Calculations on Cu2Sc2SO3 in Cm with DFT (PBEsol) yield a transverse elastic wave velocity in the polycrystal of 2.795 km s⁻¹ and a ΘD (elastic) of 395.5 K. Calculations on BiSbIn2O6 in Pmn2_1, no. 31 with MACE-MPA-0 (machine-learned potential) yield a transverse elastic wave velocity in the polycrystal of 2.510 km s⁻¹ and a ΘD (elastic) of 346.5 K. Calculations on GaBP2 in P-4m2, no. 115 with optPBE-vdW yield a transverse elastic wave velocity in the polycrystal of 4.689 km s⁻¹ and a ΘD (elastic) of 610.0 K. With DFT (PBEsol), we obtain for GaIn2NaBr4 in P2/m, no. 10 a transverse elastic wave velocity in the polycrystal of 1.336 km s⁻¹ and a ΘD (elastic) of 142.4 K. Calculations on Ra4TeSeF4 in Cmmm with DFT (PBEsol) yield a transverse elastic wave velocity in the polycrystal of 1.594 km s⁻¹ and a ΘD (elastic) of 177.0 K. Calculations on Cs2AlVTe4 in C2 with PET-OMat-S (machine-learned potential) yield a transverse elastic wave velocity in the polycrystal of 0.995 km s⁻¹ and a ΘD (elastic) of 94.33 K. Calculations on LuAcO2Se in C2/m, no. 12 with DFT (PBEsol) yield a transverse elastic wave velocity in the polycrystal of 2.390 km s⁻¹, a ΘD (elastic) of 297.2 K and a directional harmonic mean hole mass ⟨1/mh*⟩⁻¹ of 1.102 m_e. With DFT (PBEsol), we obtain for CoW2Ta2 in I4/mmm, no. 139 (remark: not the ground state) a transverse elastic wave velocity in the polycrystal of 2.257 km s⁻¹ and a ΘD (elastic) of 303.6 K.